At the DFT (LDA) level, SrAg2GaSn (Imm2) shows a theoretical band gap Eg of 0.00 eV. At the DFT-HSE06 level, CoI3 (R-3) shows a theoretical band gap Eg of 1.67 eV.